Relaxed structures from a DFT study of interstitial C at the Si core of the 90° Shockley partial in SiC (F-43m)

They can include metastable forms and reference structures, such as a clean host or a free molecule. Learned potentials proposed many of the starting structures, and made any amorphous part.

The defect in the dipole's cell (C289Si288, charge +2), relaxed in r2SCAN:
577
Lattice="15.0888 -15.1411 0.0158 16.9147 15.1411 -0.0209 0 0 12.3218" pbc="T T T"
C 8.442 -7.885 0.009
C 19.14 -7.876 0.008
Si 10.236 -7.24 0.011
Si 20.906 -7.249 0.011
C 15.644 -5.365 0.008
C 20.928 -5.38 0.012
C 10.26 -5.315 0.015
Si 22.701 -4.784 0.024
Si 12.082 -4.709 0.018
Si 17.434 -4.737 0.006
C 22.754 -2.901 0.023
C 27.846 -2.914 0
C 12.171 -2.809 0.036
C 17.538 -2.848 0.003
Si 14.028 -2.195 0.02
C 14.289 -0.311 0.023
Si 16.099 0.324 0
C 16.286 2.211 0
C 27.272 2.159 -0.004
C 11.06 2.329 0.018
Si 18.089 2.841 -0.006
Si 12.829 2.895 0.015
C 18.157 4.731 -0.002
C 23.551 4.678 0.021
C 12.865 4.76 0.013
Si 19.953 5.349 0
Si 25.353 5.325 -0.004
Si 9.347 5.405 -0.001
Si 14.634 5.378 0.006
C 19.965 7.248 -0.005
C 9.341 7.251 0.001
C 14.635 7.254 0.005
Si 11.107 7.861 0.022
Si 16.4 7.885 -0.004
Si 21.752 7.876 -0.003
C 11.082 9.72 0.046
C 16.359 9.772 -0.013
Si 12.828 10.359 0.001
Si 23.548 2.752 0.058
Si 24.524 -2.322 0.166
Si 10.878 0.489 0.191
C 25.059 -0.499 0.599
Si 8.675 0.493 1.22
C 26.593 -0.492 1.307
C 13.057 -12.934 1.533
Si 14.817 -12.296 1.534
C 14.741 -10.407 1.539
C 20.042 -10.392 1.536
Si 11.131 -9.804 1.546
Si 16.507 -9.773 1.54
C 11.129 -7.881 1.548
C 16.493 -7.887 1.544
C 21.778 -7.885 1.547
Si 12.93 -7.254 1.547
Si 18.263 -7.254 1.547
Si 7.541 -7.244 1.548
C 18.293 -5.373 1.547
C 7.536 -5.309 1.538
Si 14.774 -4.732 1.549
Si 9.342 -4.642 1.53
C 20.15 -2.871 1.543
C 3.783 -2.846 1.524
C 9.344 -2.658 1.513
Si 26.966 -2.327 1.548
Si 5.54 -2.197 1.513
Si 16.704 -2.205 1.542
C 22.172 -0.384 1.487
C 5.232 -0.307 1.483
C 16.951 -0.32 1.526
Si 3.442 0.327 1.5
Si 18.772 0.309 1.497
Si 30.178 0.313 1.493
C 3.27 2.217 1.51
C 18.966 2.197 1.528
C 8.481 2.338 1.481
Si 26.271 2.725 1.543
Si 20.801 2.8 1.53
Si 5 2.874 1.509
Si 15.446 2.855 1.543
Si 10.229 2.984 1.541
C 15.504 4.74 1.544
C 20.848 4.704 1.538
C 26.246 4.667 1.531
C 10.229 4.819 1.545
Si 6.698 5.404 1.523
Si 17.282 5.367 1.538
C 22.664 7.243 1.54
C 17.289 7.256 1.536
Si 13.754 7.883 1.547
Si 19.065 7.879 1.532
C 13.715 9.755 1.545
C 19.026 9.773 1.523
Si 15.463 10.398 1.529
Si 20.797 10.401 1.519
C 15.372 12.283 1.512
Si 17.108 12.929 1.504
C 16.903 14.821 1.489
Si 23.547 -7.286 1.555
C 12.965 -5.351 1.552
C 23.543 -5.443 1.561
Si 20.068 -4.754 1.551
Si 25.292 -4.833 1.625
C 14.882 -2.839 1.552
Si 21.926 -2.273 1.554
Si 11.307 -2.128 1.568
C 11.727 -0.27 1.639
Si 13.513 0.343 1.58
C 13.667 2.231 1.55
Si 22.655 5.32 1.56
Si 12.004 5.402 1.552
C 11.994 7.256 1.558
C 25.264 -2.992 1.712
C 24.387 2.106 1.65
Si 23.922 0.231 1.864
C 7.867 -0.275 2.792
Si 8.304 -2.116 3.015
C 2.637 -0.319 3.048
C 29.282 -0.335 2.993
Si 0.826 0.321 3.047
Si 21.345 0.267 3.018
Si 27.403 0.265 2.951
Si 6.094 0.356 2.979
C 5.901 2.239 3.033
Si 29.034 2.82 3.048
Si 7.602 2.945 3.015
C 18.023 12.292 3.049
Si 14.465 12.918 3.044
C 15.724 -12.929 3.071
Si 17.471 -12.291 3.068
C 12.052 -10.42 3.081
C 17.401 -10.409 3.077
Si 13.835 -9.782 3.079
Si 19.155 -9.77 3.077
C 8.441 -7.883 3.089
C 13.823 -7.885 3.084
C 19.136 -7.898 3.084
Si 15.608 -7.257 3.084
Si 20.898 -7.278 3.089
Si 10.232 -7.229 3.083
C 15.645 -5.366 3.087
C 20.905 -5.422 3.091
C 10.25 -5.281 3.075
Si 22.67 -4.846 3.095
Si 6.594 -4.708 3.074
Si 12.083 -4.702 3.088
Si 17.433 -4.736 3.086
C 22.676 -3.021 3.09
C 27.849 -2.9 3.095
C 6.52 -2.809 3.058
C 12.169 -2.806 3.095
C 17.535 -2.849 3.085
Si 2.857 -2.211 3.063
Si 14.039 -2.189 3.092
Si 19.329 -2.224 3.08
C 14.333 -0.308 3.106
C 19.55 -0.336 3.059
Si 16.132 0.325 3.083
C 16.295 2.213 3.083
C 21.663 2.155 3.094
C 27.247 2.164 3.055
C 11.117 2.384 3.076
Si 18.097 2.839 3.075
Si 12.866 2.927 3.086
C 18.161 4.731 3.078
C 23.548 4.68 3.122
C 7.59 4.793 3.056
C 12.884 4.786 3.091
Si 19.956 5.347 3.078
Si 25.353 5.324 3.079
Si 9.35 5.416 3.081
Si 14.646 5.391 3.085
C 19.967 7.248 3.073
C 9.34 7.261 3.088
C 14.641 7.263 3.085
Si 11.112 7.858 3.105
Si 16.404 7.89 3.077
Si 21.754 7.876 3.075
C 11.092 9.705 3.129
C 16.361 9.774 3.07
C 21.727 9.783 3.062
Si 12.828 10.363 3.091
Si 18.12 10.402 3.062
Si 11.02 0.535 3.165
Si 23.537 2.754 3.18
Si 24.357 -2.347 3.265
C 23.845 -0.514 3.728
Si 8.899 0.577 4.001
C 22.307 -0.504 4.404
C 26.736 -0.38 4.537
C 8.499 2.327 4.534
C 13.043 -12.937 4.608
Si 14.811 -12.3 4.608
C 14.737 -10.409 4.618
C 20.05 -10.397 4.612
Si 11.15 -9.78 4.622
Si 16.505 -9.775 4.615
C 11.138 -7.865 4.619
C 16.49 -7.889 4.622
C 21.784 -7.893 4.63
Si 18.26 -7.258 4.621
Si 23.549 -7.282 4.646
Si 7.542 -7.243 4.63
Si 12.935 -7.246 4.623
C 18.288 -5.38 4.626
C 23.545 -5.43 4.649
C 7.541 -5.301 4.619
C 12.968 -5.346 4.624
Si 20.061 -4.768 4.627
Si 9.349 -4.651 4.611
Si 14.776 -4.729 4.627
C 20.136 -2.895 4.624
C 3.805 -2.836 4.609
C 14.883 -2.838 4.63
C 9.355 -2.639 4.591
Si 21.908 -2.33 4.612
Si 26.96 -2.271 4.626
Si 5.57 -2.185 4.587
Si 16.703 -2.203 4.626
Si 11.331 -2.126 4.625
C 5.319 -0.299 4.551
C 16.944 -0.318 4.629
Si 3.477 0.331 4.574
Si 13.524 0.343 4.649
Si 18.75 0.314 4.607
Si 30.151 0.31 4.551
C 3.285 2.217 4.587
C 13.659 2.231 4.634
C 18.954 2.204 4.62
Si 20.781 2.816 4.62
Si 26.342 2.806 4.628
Si 5.016 2.87 4.574
Si 15.444 2.855 4.628
Si 10.239 2.981 4.604
C 15.503 4.74 4.625
C 20.842 4.717 4.624
C 26.281 4.712 4.614
C 10.233 4.814 4.624
Si 22.65 5.334 4.644
Si 6.71 5.389 4.604
Si 12.005 5.398 4.631
Si 17.283 5.367 4.62
C 11.994 7.252 4.643
C 17.291 7.256 4.617
C 22.664 7.255 4.622
Si 13.755 7.878 4.627
Si 19.07 7.881 4.613
C 13.718 9.748 4.625
C 19.034 9.777 4.605
Si 15.462 10.399 4.609
Si 20.807 10.409 4.599
C 15.369 12.287 4.591
Si 17.106 12.93 4.584
C 16.887 14.822 4.553
Si 25.301 -4.824 4.685
C 25.278 -2.974 4.737
C 11.742 -0.267 4.679
C 24.561 2.141 4.735
Si 24.99 0.258 4.947
C 9.05 -0.008 5.75
Si 21.517 0.257 6.048
C 15.721 -12.927 6.144
Si 17.467 -12.286 6.139
Si 19.154 -9.753 6.144
C 10.259 -5.305 6.148
Si 2.869 -2.203 6.145
C 2.64 -0.312 6.112
C 19.636 -0.341 6.107
C 29.363 -0.339 6.108
Si 0.816 0.322 6.116
Si 27.569 0.264 6.07
Si 6.051 0.379 6.095
C 21.694 2.155 6.136
C 5.893 2.25 6.122
Si 29.046 2.831 6.141
Si 7.616 2.895 6.117
C 7.598 4.756 6.14
C 21.742 9.805 6.146
Si 18.124 10.405 6.144
C 18.03 12.297 6.129
Si 14.469 12.908 6.131
C 12.056 -10.411 6.162
C 17.403 -10.402 6.151
Si 13.837 -9.777 6.16
C 8.443 -7.881 6.171
C 13.823 -7.88 6.164
C 19.142 -7.88 6.157
Si 15.609 -7.254 6.164
Si 20.909 -7.257 6.164
Si 10.237 -7.237 6.158
C 15.643 -5.363 6.168
C 20.928 -5.386 6.17
Si 22.7 -4.786 6.186
Si 6.615 -4.698 6.161
Si 12.087 -4.709 6.162
Si 17.433 -4.736 6.166
C 22.753 -2.902 6.185
C 27.845 -2.916 6.162
C 6.559 -2.755 6.15
C 12.178 -2.811 6.163
C 17.537 -2.847 6.166
Si 8.401 -2.224 6.183
Si 14.039 -2.193 6.17
Si 19.339 -2.223 6.156
C 14.313 -0.31 6.19
Si 16.112 0.324 6.169
Si 10.901 0.422 6.176
C 16.287 2.212 6.169
C 27.272 2.159 6.156
C 11.013 2.284 6.162
Si 18.09 2.843 6.159
Si 23.548 2.753 6.221
Si 12.81 2.876 6.169
C 12.852 4.745 6.171
C 18.159 4.735 6.162
C 23.552 4.681 6.184
Si 25.353 5.326 6.158
Si 9.351 5.394 6.165
Si 14.628 5.37 6.166
Si 19.956 5.354 6.162
C 9.341 7.242 6.169
C 14.632 7.248 6.166
C 19.972 7.257 6.157
Si 11.106 7.857 6.185
Si 16.4 7.884 6.157
Si 21.762 7.886 6.159
C 11.081 9.716 6.21
C 16.361 9.772 6.15
Si 12.827 10.358 6.164
Si 24.523 -2.323 6.328
C 7.863 -0.193 6.449
C 25.058 -0.499 6.76
C 26.592 -0.492 7.467
C 22.173 -0.384 7.649
Si 30.177 0.313 7.649
C 16.901 14.822 7.641
C 13.059 -12.933 7.691
Si 14.818 -12.294 7.689
C 14.742 -10.405 7.697
C 20.036 -10.365 7.68
Si 11.132 -9.803 7.704
Si 16.509 -9.772 7.695
C 11.128 -7.879 7.703
C 16.493 -7.886 7.701
C 21.78 -7.886 7.701
Si 12.929 -7.251 7.706
Si 18.264 -7.255 7.701
Si 23.549 -7.288 7.717
Si 7.544 -7.242 7.713
C 18.293 -5.374 7.705
C 23.543 -5.445 7.723
C 7.552 -5.298 7.702
C 12.959 -5.345 7.71
Si 20.068 -4.755 7.708
Si 9.372 -4.689 7.695
Si 14.771 -4.73 7.71
C 20.149 -2.872 7.703
C 3.825 -2.817 7.694
C 9.427 -2.754 7.674
C 14.873 -2.837 7.717
Si 21.925 -2.273 7.715
Si 26.965 -2.328 7.709
Si 11.329 -2.165 7.702
Si 16.699 -2.207 7.706
Si 5.594 -2.138 7.702
C 5.252 -0.258 7.65
C 11.638 -0.286 7.719
C 16.941 -0.321 7.7
Si 3.439 0.344 7.658
Si 13.465 0.336 7.712
Si 18.768 0.309 7.665
C 3.264 2.229 7.663
C 13.631 2.218 7.71
C 18.965 2.197 7.692
C 8.417 2.32 7.729
Si 26.272 2.725 7.704
Si 15.425 2.849 7.705
Si 20.8 2.802 7.693
Si 4.977 2.919 7.652
Si 10.187 2.903 7.723
C 15.492 4.734 7.706
C 20.849 4.708 7.7
C 26.246 4.667 7.692
C 10.213 4.761 7.711
Si 22.656 5.323 7.722
Si 6.701 5.404 7.671
Si 11.985 5.37 7.714
Si 17.277 5.366 7.701
C 11.985 7.233 7.72
C 17.291 7.257 7.698
C 22.668 7.252 7.703
Si 13.746 7.87 7.708
Si 19.071 7.888 7.695
C 13.712 9.746 7.706
C 19.042 9.786 7.686
Si 15.461 10.394 7.69
Si 20.818 10.426 7.685
C 15.371 12.28 7.672
Si 17.107 12.929 7.665
Si 25.292 -4.835 7.787
C 24.388 2.106 7.811
C 25.263 -2.993 7.873
Si 23.922 0.231 8.026
Si 8.125 0.546 8.121
Si 27.403 0.265 9.111
C 15.718 -12.925 9.228
Si 17.462 -12.281 9.228
C 12.053 -10.417 9.241
C 17.399 -10.402 9.235
Si 13.836 -9.78 9.239
Si 19.15 -9.756 9.236
C 13.822 -7.882 9.245
C 19.135 -7.89 9.242
Si 15.609 -7.257 9.244
Si 20.896 -7.271 9.244
Si 10.237 -7.24 9.248
C 15.642 -5.366 9.249
C 20.905 -5.418 9.248
C 10.257 -5.312 9.249
Si 6.648 -4.652 9.244
Si 17.432 -4.74 9.247
C 17.532 -2.852 9.247
C 6.65 -2.662 9.23
Si 2.861 -2.198 9.223
Si 19.327 -2.227 9.241
C 2.62 -0.305 9.198
C 19.549 -0.339 9.221
C 29.282 -0.335 9.151
Si 0.815 0.324 9.201
Si 16.091 0.323 9.245
Si 21.344 0.266 9.18
Si 5.958 0.541 9.197
C 16.278 2.209 9.242
C 27.248 2.165 9.215
C 5.81 2.38 9.218
Si 18.088 2.838 9.234
Si 29.035 2.821 9.207
Si 7.549 3.02 9.229
C 18.158 4.732 9.238
C 7.574 4.838 9.234
Si 25.354 5.322 9.24
Si 9.348 5.406 9.245
Si 14.622 5.364 9.247
Si 19.958 5.354 9.239
C 14.629 7.243 9.246
C 9.342 7.253 9.248
C 19.977 7.262 9.234
Si 16.397 7.881 9.238
Si 21.77 7.898 9.238
C 16.36 9.769 9.23
C 21.762 9.829 9.225
Si 18.122 10.404 9.223
C 18.025 12.295 9.206
Si 14.463 12.917 9.203
C 8.443 -7.887 9.251
Si 22.67 -4.843 9.255
Si 12.08 -4.706 9.256
C 22.676 -3.019 9.25
C 27.848 -2.903 9.255
C 12.155 -2.799 9.27
Si 14.019 -2.194 9.26
Si 8.6 -2.149 9.252
C 9.17 -0.321 9.302
C 14.251 -0.308 9.27
Si 10.894 0.358 9.291
C 11.018 2.233 9.254
C 21.662 2.154 9.255
Si 23.537 2.754 9.341
Si 12.797 2.859 9.254
C 12.846 4.733 9.253
C 23.548 4.679 9.283
Si 11.11 7.85 9.266
C 11.091 9.7 9.289
Si 12.827 10.359 9.251
Si 24.357 -2.347 9.425
C 23.846 -0.514 9.889
C 22.308 -0.504 10.564
Si 8.284 0.536 10.629
C 26.738 -0.379 10.698
C 5.23 -0.264 10.716
Si 3.426 0.345 10.739
Si 30.148 0.311 10.711
C 8.428 2.342 10.749
C 15.366 12.285 10.749
Si 17.102 12.93 10.741
C 16.882 14.823 10.712
C 13.041 -12.936 10.769
Si 14.809 -12.298 10.771
C 14.737 -10.408 10.779
C 20.03 -10.357 10.791
Si 11.151 -9.781 10.786
Si 16.505 -9.774 10.779
C 11.139 -7.869 10.788
C 16.49 -7.889 10.784
C 21.777 -7.867 10.793
Si 18.261 -7.259 10.786
Si 23.548 -7.275 10.803
Si 7.541 -7.244 10.79
Si 12.934 -7.246 10.788
C 18.288 -5.381 10.788
C 23.545 -5.426 10.807
C 7.545 -5.308 10.785
C 12.964 -5.343 10.794
Si 20.062 -4.769 10.787
Si 25.302 -4.822 10.844
Si 9.36 -4.684 10.805
Si 14.773 -4.73 10.791
C 20.137 -2.896 10.784
C 3.811 -2.824 10.759
C 9.399 -2.761 10.827
C 14.874 -2.838 10.795
Si 21.908 -2.329 10.772
Si 26.96 -2.271 10.786
Si 5.579 -2.153 10.75
Si 11.297 -2.155 10.838
Si 16.695 -2.207 10.787
C 16.924 -0.321 10.782
Si 13.438 0.343 10.834
Si 18.74 0.312 10.763
C 3.254 2.232 10.758
C 13.637 2.221 10.796
C 18.95 2.201 10.776
Si 15.429 2.848 10.785
Si 20.779 2.815 10.778
Si 26.343 2.805 10.789
Si 4.964 2.925 10.774
Si 10.21 2.919 10.785
C 15.494 4.734 10.785
C 20.841 4.716 10.783
C 26.282 4.711 10.775
C 10.216 4.771 10.783
Si 22.648 5.333 10.803
Si 6.69 5.427 10.777
Si 11.99 5.376 10.796
Si 17.278 5.364 10.779
C 11.987 7.237 10.803
C 17.29 7.254 10.777
C 22.663 7.253 10.783
Si 13.749 7.869 10.788
Si 19.07 7.883 10.774
C 13.715 9.741 10.784
C 19.037 9.78 10.763
Si 15.459 10.395 10.768
Si 20.812 10.418 10.761
C 25.279 -2.973 10.897
C 11.585 -0.267 10.896
C 24.562 2.141 10.895
Si 24.992 0.259 11.108
C 7.758 -0.288 12.129
Si 21.517 0.257 12.206
Si 27.57 0.264 12.232
C 15.712 -12.928 12.311
Si 17.457 -12.285 12.316
C 12.056 -10.412 12.325
C 17.398 -10.401 12.321
Si 13.838 -9.778 12.323
Si 19.148 -9.748 12.329
C 13.824 -7.881 12.327
Si 15.609 -7.256 12.326
Si 6.589 -4.712 12.319
C 6.509 -2.814 12.302
Si 2.856 -2.206 12.299
Si 19.339 -2.224 12.315
Si 8.296 -2.149 12.275
C 2.616 -0.314 12.28
C 19.635 -0.341 12.261
C 29.365 -0.338 12.27
Si 0.806 0.321 12.282
Si 6 0.366 12.271
C 21.693 2.154 12.295
C 5.877 2.255 12.286
Si 29.046 2.83 12.304
Si 7.583 2.959 12.302
C 7.58 4.801 12.303
C 21.724 9.781 12.305
Si 18.119 10.403 12.301
C 18.021 12.294 12.283
Si 14.47 12.909 12.292
